compound & theory & shortest bond from adsorbate Ni to surface Si [Å] & shortest bond from adsorbate Ni to surface Ni [Å] & Ni-P bond length within the adsorbate [Å] & F-P bond length within the adsorbate [Å] \\
\hline
Ni(PF3) adsorbed on NiSi(111) exposing both Ni and Si atoms & rev-vdW-DF2 & 2.25 & 2.47 & 2.07 & 1.58 \\